Computed values

Calculations on adsorbed BCl₃ on Si(111):CH₃ with every surface Si site bearing one CH₃ (intact molecule, surface coverage 0.87 nm^-2) with r2SCAN+rVV10 yield a smallest interatomic distance between non-bonded adsorbate B and surface C atoms of 3.26 Å and a largest-magnitude change in B-Cl bond length on adsorption (signed) of 0.002 Å.